DFT results

tetragonal LaMo2Si2C (P4/mmm)
functional: vdW-DF-cx
remark: doubtful: it includes the strain energy of another functional's geometry
ΔH_f: -0.53 eV atom⁻¹

tetragonal MnFePtNi (P4mm)
functional: WC
remark: not the ground state
magnetization M: 1.89 μ_B/atom

tetragonal B5PBi2Sb2 (I-4m2)
functional: PET-OMAD-S (machine-learned potential)
remark: without LO-TO splitting
ω_max(Γ): 648 cm-1

orthorhombic GeSn6C (Amm2)
functional: r2SCAN
calculated density: 5.837 g cm⁻³
mean nearest-neighbour distance: 2.500 Å
lattice parameter a: 4.273 Å
unit-cell edge length b: 8.585 Å
c-axis lattice parameter: 12.36 Å
average distance from the Sn site to its first coordination shell: 2.658 Å

orthorhombic SnGe2SiO8 (Cmmm), uniaxial strain ε = -0.8% along [010]
functional: PBEsol
conduction-band effective mass: 0.25 m₀

triclinic C6H4F4Br2P2 (P-1), at 3 GPa
functional: rVV10
calculated energy band gap: 2.20 eV

tetragonal Na2ZnSiSe4 (I-4)
functional: MS2
conduction-band effective mass: 0.25 m₀

CdHg2S2Se (Cmc21), at 3 GPa
functional: Stillinger-Weber (force field)
cell volume per atom: 24.8 Å3/atom

rhombohedral MgLa2SiO6 (R-3)
functional: r2SCAN
incompressibility: 183 GPa

monoclinic HfAl2F8 (C2/m), +2% isotropic strain within the (010) plane
functional: HSE06
remark: doubtful
conduction-band effective mass: 6.62 m₀

orthorhombic IrIn2 (Fddd)
functional: HSE06
cell volume per atom: 19.9 Å3/atom

cubic KAl6 (Pm-3m)
functional: HSE06
DOS within ~0.2 eV of E_F: 0.431 states/eV per atom

monoclinic CuP2MoSe6 (C2/c)
functional: rev-vdW-DF2
cell volume per atom: 22.6 Å3/atom

SrBiFeNbO6 (R3), -2.25% biaxial strain in the (0001) plane
functional: PBEsol+U
magnetization M: 0.40 μ_B/atom

alpha-GeSe, uniaxial strain ε = +0.75% along [010]
functional: LDA
conduction-band effective mass: 0.24 m₀

cubic MoCoSi (F-43m)
functional: r2SCAN
cell volume per atom: 14.0 Å3/atom